DFT results

Li3IrPd2 [P-6m2]; r²SCAN; formation energy: -0.35 eV per atom